Calculated properties

formula, space group, system, method, remark, result
Bi3SbTe6, #166, "aluminum in an interstitial position (Al_i), chemically ordered alloy", DD-RSH-CAM, this charge state isn't settled, "distance from the Al atom to its nearest neighbour, Te (charge +3) 2.57 Å; distance from the Al atom to its nearest neighbour, Te (charge +1) 2.66 Å"
2H-MoTe2, #194, aluminum in an interstitial position (Al_i), DD-RSH-CAM, this charge state isn't settled, "distance from the Al atom to its nearest neighbour, Te (charge +3) 2.75 Å"